Task: estimate the PBE0 result for Ti3Se2O4 (C2).
Answer: calculated minimum direct energy gap 3.070 eV